Calculated properties

Calculations on ordered Hf₀.₅Ti₀.₅NBr (No. 10) with rVV10 yield a mean electron mass of 1.39 m_e. Calculations on PbLaLiSeTe2 (Cmcm) with GGA-PBEsol yield a mean electron mass of 0.50 m_e. Calculations on Al1 Ga1 P3 Tl1 (No. 156) with SCAN+rVV10 yield a mean electron mass of 0.10 m_e. Calculations on MoSnO4 (P213) with r²SCAN yield a mean electron mass of 4.93 m_e. Calculations on Se2 Sn1 Sr1 (No. 166) with MS-B86bl yield a mean electron mass of 0.24 m_e. With HSE, we obtain for stannite copper cadmium germanium sulfide a mean electron mass of 0.18 m_e. With MVS, we obtain for ordered Ba₀.₂₅Ca₀.₇₅S (No. 123) a mean electron mass of 0.44 m_e. Calculations on Ca2 Cd3 Se4 Te1 (No. 8) with optB88-vdW yield a mean electron mass of 0.30 m_e. Calculations on Cs2K2OCl2 (I4/mmm) with vdW-DF-C09 yield a mean electron mass of 0.40 m_e. With HSE, we obtain for Cu2 Ge1 Hg1 S2 Se2 (No. 5) a mean electron mass of 0.11 m_e. With GGA-PBEsol, we obtain for Br4 In3 Tl1 (No. 65) (remark: doubtful) a mean electron mass of 0.24 m_e. Calculations on As3 P1 S6 (No. 6) with HSE06+D3(BJ) yield a mean electron mass of 0.29 m_e. With r2SCAN+D4, we obtain for CdZn4SeTe4 (R3m) a mean electron mass of 0.13 m_e. With r²SCAN, we obtain for Ca2 S2 Te2 Th1 (No. 65) a mean electron mass of 0.38 m_e. Calculations on S5 Te1 Zr3 (No. 157) with vdW-DF3-opt1 yield a mean electron mass of 0.54 m_e. Calculations on Ba1 S4 Tl2 (No. 66) with r²SCAN yield a mean electron mass of 0.50 m_e. With rVV10, we obtain for Br1 H1 I1 La1 (No. 186) a mean electron mass of 1.53 m_e. With r²SCAN, we obtain for ordered Ba₀.₅Sr₁.₅CdSb₂ (No. 8) a mean electron mass of 0.17 m_e. With r²SCAN, we obtain for Br5 Fr2 Nb1 Se1 (No. 107) a mean electron mass of 1.72 m_e. Calculations on Hg1 Li1 Na1 Se4 Si1 (No. 82) with HISS yield a mean electron mass of 0.20 m_e. Calculations on Al1 Ga1 In1 Sb3 (No. 9) with LDA yield a mean electron mass of 0.03 m_e. With r²SCAN, we obtain for Al2 Ca1 Ge2 O8 (No. 147) a mean electron mass of 0.44 m_e. Calculations on ordered LaMo₀.₅W₀.₅N₃ (No. 6) with BEEF-vdW (remark: doubtful: this method may have relaxed the cell to another structure than the given one) yield a mean electron mass of 0.41 m_e. Calculations on Ba2CaZnO4 (Cmmm) with HLE17 yield a mean electron mass of 0.46 m_e. With GGA-PBEsol, we obtain for B1 C4 Li1 P4 (No. 215) a mean electron mass of 7.84 m_e. Calculations on Hf1 O6 Ti1 Zr1 (No. 156) with r2SCAN+rVV10 (remark: doubtful) yield a mean electron mass of 2.70 m_e. With r²SCAN, we obtain for O4 Pb1 Pt1 (No. 109) (remark: doubtful) a mean electron mass of 0.34 m_e. Calculations on Be1 S6 Zn5 (No. 156) with GGA-PBEsol yield a mean electron mass of 0.20 m_e. Calculations on Ca2 O3 Zn1 (No. 71) with r2SCAN+rVV10 yield a mean electron mass of 0.62 m_e. Calculations on Al5BiAs2Se3 (Pmm2) with LDA yield a mean electron mass of 0.15 m_e. With BEEF-vdW, we obtain for CdZn3S3Te (P3m1) (remark: doubtful: the gap is so narrow that the bands may be inverted) a mean electron mass of 0.10 m_e. With r2SCAN-L, we obtain for CaAgSb (F-43m) a mean electron mass of 0.42 m_e.